1. a-SiO₂ slab with 4.1 surface OH per nm², reaction O-[C5H15N2Si]* + Hf(NMe2)4 → O-Hf(NMe2)3* + [C5H15N2Si]NMe2 (Hf(NMe2)4 = tetrakis(dimethylamido)hafnium) at a full inhibitor layer of tris(dimethylamino)(methyl)silane (bound by SiMe(NMe2)3 + H* → SiC5H15N2* + C2H7N; 1.4 per nm²), less one molecule per cell,, simulation cell cross-section 1.45 nm²: optB88-vdW//r2SCAN+rVV10 (remark: not checked against measurements; one patch of a glass that a learned potential made; the slab has a lower form) transition-state level, with the zero of energy at the separated reactants 0.45 eV, reaction barrier from the adsorbed state 2.03 eV, final-state energy with products adsorbed, relative to reactants at infinite separation -0.45 eV, ΔEr for non-interacting reactants going to non-interacting products -0.12 eV